Computed values

According to rev-vdW-DF2, Sc(N(CH3)2)2 adsorbed on Al/Sc-terminated Al3Sc(111) has a shortest bond from adsorbate Sc to surface Al of 2.69 Å, a shortest bond from adsorbate Sc to surface Sc of 3.40 Å, a shortest bond from adsorbate N to surface Sc of 2.26 Å, a longest Sc-N bond length within the adsorbate of 2.21 Å, a longest C-N bond length within the adsorbate of 1.47 Å and a longest Sc-C bond length within the adsorbate of 2.71 Å.